Calculated properties

Ba2TeSe (R-3m) | r2SCAN+rVV10 | bulk modulus: 36 GPa
La2AlRhO6 (Pmc21) | DFT-r2SCAN | bulk modulus: 191 GPa
CaMg4Se5 (I4/m) | DFT-r2SCAN | bulk modulus: 62 GPa
Cs2Y2Ti3O10 (P-1) | r2SCAN+U+rVV10 | bulk modulus: 72 GPa
orthorhombic perovskite CaVO3 | r2SCAN+U | bulk modulus: 185 GPa
SrNi2V2O8 (R-3) | r2SCAN+U | bulk modulus: 85 GPa
BeZnSi2As4 (Pc) | DFT-r2SCAN | bulk modulus: 80 GPa
Co7Si18 (C2/m) | DFT-r2SCAN | bulk modulus: 170 GPa
Cs2NaAcH6 (Fm-3m) | DFT-r2SCAN | bulk modulus: 15 GPa
InS (indium monosulfide) (Pnnm) | DFT-r2SCAN | bulk modulus: 27 GPa
IrPd3Sb4 (P-3m1) | DFT-r2SCAN | bulk modulus: 125 GPa
CuZn2GaTe4 (I-42m) | DFT-r2SCAN | bulk modulus: 52 GPa
PdIn2 (Fm-3m) | DFT-r2SCAN | bulk modulus: 90 GPa
K2Sc6Te9 (P-3m1) | r2SCAN+rVV10 | bulk modulus: 41 GPa
CaTi4Sn3O12 (P-1) | DFT-PBEsol | bulk modulus: 54 GPa
GeAs (germanium arsenide) (R-3) | DFT-r2SCAN | bulk modulus: 22 GPa